formula & space group & system & method & r2SCAN E$_{ads}$(H$_2$, molecular) [eV] \\
\hline
Cu$_4$Nd$_3$Ge$_4$ (121) surface & No. 71 & - & r2SCAN meta-GGA & -0.16 \\
Al$_3$CuRu$_2$ (001) surface & No. 123 & - & r2SCAN meta-GGA & -0.17 \\
Fe2AlB2 & Cmmm & (111) surface & r2SCAN meta-GGA & -0.51 \\
Hf$_3$GeN (130) surface & No. 63 & - & r2SCAN meta-GGA & -0.35 \\
Fe2VAl & Fm-3m & (110) surface & r2SCAN meta-GGA & -0.28 \\
rock-salt TiN (100) surface & - & - & r2SCAN meta-GGA & -0.08 \\